DFT results

Si(100)-(2×1), with one H on each dimer atom, etch step (*Si)SiBr3 → *SiBr + SiBr2(g) (SiBr2 leaving; once the site has reacted with 2 HBr), 1.18 nm² cell by transition-state theory on RPBE//r²SCAN+rVV10 (remark: r2SCAN+rVV10 missed its lab check on barriers; the products lie above the transition state; the saddle may be that of another motion) -> base-10 logarithm of the rate constant k (s⁻¹) for crossing the activation barrier at 25 °C -5.9, base-10 logarithm of the rate constant k (s⁻¹) for crossing the activation barrier at 250 °C 2.3, base-10 logarithm of the rate constant k (s⁻¹) for crossing the activation barrier at 600 °C 6.6